First-principles data

dissociation of adsorbed MoO2F2 into adsorbed MoO2F and F on Mo(111) / harmonic transition-state theory on RPBE//rev-vdW-DF2 (remark: no saddle, as the path falls straight to the products) / log10 of the forward rate constant in s⁻¹ (200 °C) 10.2 / log10 of the forward rate constant in s⁻¹ (300 °C) 10.7 / log10 of the forward rate constant in s⁻¹ (400 °C) 11.0 / log10 of the backward rate constant in s⁻¹ (300 °C, per site at unit coverages) 5.1 / log10 of the reaction probability per collision from the gas (300 °C) 0.0